DFT results

LDA on r2SCAN+rVV10 geometries gives a free-standing (001) film of 3 cation layers cut from polar orthorhombic (Pca21) HfO2 (polar axis c, 1×2 cell, with 1 × (O²⁻ added on the positive face and O²⁻ taken off on the negative face) per 52 Å² cell) (remark: not checked against measurements; the bare film is only metastable; it may have no barrier to the lower form; only metastable) an E(film with charges on its faces) − E(bare film), per charge pair of -2.053 eV. HSE06 on r2SCAN+rVV10 geometries predicts that a free-standing (101) film of 8 cation layers cut from polar orthorhombic (Pca21) ZrO2 (polar axis c, with 1 × (F⁻ added on the positive face and O replaced by F on the negative face) per 37 Å² cell) (remark: not checked against measurements; the bare film is only metastable) has a reaction energy per pair of surface charges added to the bare film, consuming HF and releasing H₂O (negative = favorable) of -3.957 eV and a Δ(E_vac − E_VBM) relative to the bare film (bulk VBM, mean of the two faces) of 0.45 eV. one-shot HSE06 on r2SCAN+rVV10 orbitals and geometries gives a free-standing (101) film of 5 cation layers cut from tetragonal (P42/nmc) Hf0.5Zr0.5O2 (indexed on a 3.6 × 3.6 × 5.2 Å cell, Hf and Zr in alternate planes, with 4 HF taken up on each face per 45 Å² cell) (remark: not checked against measurements; the bare film is only metastable; it may have no barrier to the lower form; only metastable) an energy of adsorption on the initially bare film, per HF (negative when energetically favoured) of -1.460 eV.